DFT results

| compound | space group | method | volume per atom [Å3/atom] |
|---|---|---|---|
| Au3Ba3As2 | Cmcm | r²SCAN+rVV10 | 29.4 |
| MnK2Cl2F4 | I4/mmm | r²SCAN+U | 21.2 |
| CrFeRbF6 | C2 | r²SCAN+U | 16.8 |
| Pt4LaCa3 | P4/mmm | r²SCAN | 21.8 |
| CuLa5S8 | I-4 | r²SCAN | 23.5 |
| K2TbDyTe4 | P2/m | r²SCAN+rVV10 | 34.9 |
| InZnEr | P63/mmc | r²SCAN | 21.9 |
| KLa9Si6O26 | P3 | r²SCAN | 14.2 |
| Ga3InSr4 | Pmm2 | r²SCAN | 32.6 |
| ScAuNaTe3 | Cmcm | r²SCAN+rVV10 | 27.2 |
| Sc3P2S | P-3m1 | r²SCAN | 18.5 |
| Re2MgBa3O9 | P-3m1 | r²SCAN | 13.2 |